r²SCAN+rVV10 predicts that magnesium mercury cadmium telluride (MgHg2CdTe4) (space group I-42m, no. 121) has a Mg-projected ⟨ωph⟩ of 228 cm⁻¹, a Hg-projected ⟨ωph⟩ of 58 cm⁻¹, a Cd-projected ⟨ωph⟩ of 94 cm⁻¹ and a Te-projected ⟨ωph⟩ of 105 cm⁻¹.
r2SCAN meta-GGA predicts that LiSi2B (space group P42/nmc, no. 137) has a Li-projected ⟨ωph⟩ of 314 cm⁻¹, a Si-projected ⟨ωph⟩ of 336 cm⁻¹ and a B-projected ⟨ωph⟩ of 595 cm⁻¹.
r2SCAN meta-GGA predicts that calcium platinum rhodium oxide (Ca2PtRhO6) (space group C2/m, no. 12) has an average phonon frequency ⟨ω⟩ of 363 cm⁻¹, a Debye characteristic temperature from the first moment of the phonon spectrum of 697 K, a widest phononic band gap of 7 cm⁻¹, a zero-point energy (ZPE) of 67.6 meV atom⁻¹ and a specific isochoric heat capacity cv at T = 298 K of 0.401 kJ/(kg K).
r²SCAN+rVV10 predicts that CdZnSn2As4 (space group I-4) has an average phonon frequency ⟨ω⟩ of 150 cm⁻¹, a Debye characteristic temperature from the first moment of the phonon spectrum of 288 K, a widest phononic band gap of 0 cm⁻¹, a zero-point energy (ZPE) of 27.9 meV atom⁻¹ and a specific isochoric heat capacity cv at T = 298 K of 0.265 kJ/(kg K).